Cu2 V1 Zn3 in #123 by PET-MAD-S 1.6 (machine-learned potential) → formation energy per atom -0.09 eV atom⁻¹